DFT results

Q: What does r²SCAN+rVV10 give for the etch step Br2(g) → Br (held as an anion, near the surface but with no covalent bond to it) + Br (on a further Si and its neighbour Si), with the surface's Si-Si parted (the first reaction of Br2 near the Si-Si dimer bond of (*Si)2(*SiH)SiBr) on Si(100)-(2×1), with one H on each dimer atom (1.18 nm² cell) (remark: not checked against measurements)?
A: The adsorption energy before reaction (negative if bound) is -0.36 eV and the reaction energy (from the separated reactants to the product) is -0.06 eV.

Q: What does RPBE//r²SCAN+rVV10 give for the ligand transfer Cl* + Htfac → tfac* + HCl (tfac = trifluoroacetylacetonate), which hands tfac to a top Cu atom (originally bonded to 3 Cl) on CuCl(110) (1.60 nm² cell) (remark: not checked against measurements; the whole slab distorted, so it may not be the real surface)?
A: The adsorption energy before reaction (negative if bound) is 0.54 eV, the reaction energy (from the separated reactants to the separated products) is 1.60 eV, the reaction energy (from the separated reactants to the adsorbed products, before desorption) is 1.97 eV and the reaction energy (from the separated reactants to the separated products, in the surface's lowest form found) is 1.58 eV.

Task: estimate the RPBE//r²SCAN+rVV10 result for the reaction Al(CH3)3(g) → Al(CH3)2* + CH3* (dissociative adsorption; Al(CH3)2 goes to the N atom and CH3 to the Ga atom) at two top atoms that face each other across a trough (bare Ga and bare N) on clean GaN(10-10) (1.32 nm² cell) (remark: not checked against measurements).
Answer: adsorption energy before reaction (negative if bound) -0.62 eV and reaction energy (from the separated reactants to the product) -1.12 eV

Q: What does rev-vdW-DF2//r²SCAN+rVV10 give for the reaction CH4(g) → CH3* + H* (dissociative adsorption; CH3 goes to the In rest atom and H to the In adatom) at an adatom and the nearest rest atom (bare In and bare In) on clean InN(0001)-2×2 with In adatoms (1.30 nm² cell) (remark: not checked against measurements; its electronic state is in doubt; the surface has already gained unpaired spins)?
A: The adsorption energy before reaction (negative if bound) is -0.20 eV.

Task: estimate the ωB97M-V//r²SCAN+rVV10 result for the reaction Ge-H* + MgCp2 → Ge-C5H5* + MgH(C5H5) (ligand's swap with surface hydrogen) on Ge(100)-(2×1):H, one H per surface dimer atom (cell cross-section 1.28 nm² parallel to the surface) (remark: not checked against measurements).
Answer: adsorption energy before reaction (negative if bound) -0.62 eV, reaction energy (from the separated reactants to the separated products) 1.21 eV, reaction energy (from the separated reactants to the separated products, at the best site found) 1.11 eV, reaction energy (from the separated reactants to the adsorbed products, before desorption) 0.68 eV and desorption energy of the gaseous product 0.52 eV

Task: estimate the rev-vdW-DF2//r²SCAN+rVV10 result for the reaction WCl5 → WCl4* + Cl* (dissociative adsorption) on bare TiN film surface, (100) orientation (cell cross-section 1.16 nm² parallel to the surface) (remark: not checked against measurements; its electronic state is in doubt).
Answer: adsorption energy before reaction (negative if bound) -5.18 eV and reaction energy (from the separated reactants to the product) -5.25 eV

Task: estimate the RPBE//r²SCAN+rVV10 result for the etch step (*Si)GeF3 + F2(g) → *SiF + GeF4(g) (F2 breaking the last Ge-Si back bond; once the site has reacted with 2 F2) on 2×1-reconstructed Si0.5Ge0.5(100) surface, one F per dimer atom (Ge site with initial d(Ge–F) = 1.70, 1.74, 1.75 Å and d(Ge–Si) = 2.38 Å, 1.22 nm² supercell) (remark: not checked against measurements; one random arrangement of the alloy).
Answer: adsorption energy before reaction (negative if bound) 0.19 eV

Task: estimate the ωB97M-V//r²SCAN+rVV10 result for the ligand transfer F* + CH3OH → OCH3* + HF, which hands OCH3 to a top Zn atom (originally bonded to 4 F and 1 O) on fluorinated wurtzite ZnO(10-10) with 11.9 F/nm² (simulation cell with a 1.34 nm² cross-section parallel to the surface) (remark: not checked against measurements; the surface is metastable, as it has a lower form).
Answer: adsorption energy before reaction (negative if bound) -0.95 eV, reaction energy (from the separated reactants to the separated products) -0.07 eV, reaction energy (from the separated reactants to the adsorbed products, before desorption) -0.39 eV and desorption energy of the gaseous product 0.32 eV

Task: estimate the r²SCAN+rVV10 result for the reaction GeH2(g) + H* → GeH3* (insertion in a surface bond) at a surface Sn atom next to Ge on H-covered Ge(001)-2×1 (cell cross-section 2.56 nm² parallel to the surface) (remark: not checked against measurements).
Answer: adsorption energy before reaction (negative if bound) -1.08 eV and reaction energy (from the separated reactants to the product) -2.51 eV

Q: What does RPBE//r²SCAN+rVV10 give for the etch step (*O)3Si(NH2) + H2O(g) → (*O)3Si(OH) + NH3(g) (H2O replacing NH2) on (101) face of α-cristobalite SiO2 carrying 4.9 NH2 per nm² (computational cell spanning 1.63 nm² in the surface plane) (remark: not checked against measurements; the surface is metastable, as it has a lower form)?
A: The adsorption energy before reaction (negative if bound) is -0.21 eV, the reaction energy (from the separated reactants to the separated products) is -0.36 eV, the reaction energy (from the separated reactants to the separated products, at the best site found) is -0.56 eV and the reaction energy (from the separated reactants to the adsorbed products, before desorption) is -0.33 eV.

Q: What does rev-vdW-DF2//r²SCAN+rVV10 give for the reaction Ta(NMe2)5 → Ta(NMe2)4* + NMe2* (dissociative adsorption) on bare monoclinic HfO2(-111) (cell cross-section 1.31 nm² parallel to the surface) (remark: not checked against measurements)?
A: The adsorption energy before reaction (negative if bound) is -1.66 eV, the reaction energy (from the separated reactants to the product) is -1.64 eV and the reaction energy (from the separated reactants to the product, at the best site found) is -2.79 eV.

Q: What does r²SCAN+rVV10 give for the reaction O-H* + ZnEt2 → O-ZnEt* + C2H6 (first ligand exchange) on hydroxylated m-ZrO2(-111) surface with 4.5 nm⁻² of bridging OH (calculated in a cell of 1.33 square nanometers) (remark: not checked against measurements; includes a rearrangement of the surface)?
A: The adsorption energy before reaction (negative if bound) is -1.54 eV.

Q: What does rev-vdW-DF2//r²SCAN+rVV10 give for the reaction SiH2(NEt2)2 → SiH2(NEt2)* + NEt2* (dissociative adsorption) on bare β-Si3N4(0001) (calculated in a cell of 1.50 square nanometers) (remark: not checked against measurements; that state lies past the path's highest saddle)?
A: The adsorption energy before reaction (negative if bound) is -4.22 eV.

Task: estimate the rev-vdW-DF2//r²SCAN+rVV10 result for the etch step CHF3(g) → CF2 (near the surface, with no covalent bond to it) + F (on 1 Al) + H (on 1 O) (CHF3 breaking its C-F bond) on bare surface of noncrystalline Al2O3 (computational cell spanning 1.11 nm² in the surface plane) (remark: not checked against measurements; one patch of a glass that a learned potential made).
Answer: adsorption energy before reaction (negative if bound) -0.53 eV and reaction energy (from the separated reactants to the product) -0.24 eV

Q: What does rev-vdW-DF2//r²SCAN+rVV10 give for the reaction HCl(g) → Cl* + H* (dissociative adsorption) at the two atoms of one dimer (bare As and bare As) on adsorbate-free InAs(001)-β2(2×4) (first-layer dimer, supercell area 2.96 nm²) (remark: not checked against measurements)?
A: The adsorption energy before reaction (negative if bound) is -0.27 eV and the reaction energy (from the separated reactants to the product) is 0.33 eV.

Q: What does HSE06-D3(BJ)//r²SCAN+rVV10 give for the etch step PF3(g) → F (on 1 Ti) + PF2 (on 1 O and 1 Ti) (PF3 breaking its P-F bond) on bare (001) face of tetragonal-phase SrTiO3, terminated by a TiO2 plane (simulation cell with a 1.21 nm² cross-section parallel to the surface) (remark: not checked against measurements)?
A: The adsorption energy before reaction (negative if bound) is -0.64 eV and the reaction energy (from the separated reactants to the product) is -2.25 eV.